Calculated properties

According to PBE0-D4//rev-vdW-DF2, gaseous BiBr3 in the saturated vapor over solid BiBr3 (layered form in space group C2/m, primitive cell containing 2 formula units) (remark: the same calculation in rev-vdW-DF2 missed its lab check on differences between like compounds; melting and decomposition are ignored) has a vapor mole fraction y_i at P_sat = 1 Torr of 1.